Calculated properties

Ce2Ir4GeSi3 (space group P-4m2), 193Ir Mössbauer spectrum | r²SCAN | mean isomer shift δ with respect to metallic iridium 0.57 mm/s
La3Cu4Al2 (space group C2/m) | r²SCAN | energy width ΔE of the hyperbolic window 0.00 eV | average interband contribution to Im(ε) in the 800–2500 nm range 50
Pd3 Pt4 W2 (space group C2/m, no. 12) | r²SCAN | interband contribution to ε_2 at 0.5 eV 37 | interband contribution to ε_2 at 0.75 eV 40 | interband contribution to ε_2 at 1 eV 47 | interband contribution to ε_2 at 1.25 eV 45 | interband contribution to ε_2 at 1.5 eV 39 | interband contribution to ε_2 at 2 eV 35
Cu1 Ge1 Ir1 S4 (space group Imma, no. 74) | r²SCAN | hole effective mass along the b axis 0.31 m_e | c-axis hole mass m_h,c 1.2 m_e | hole effective mass along [100] 2.9 m_e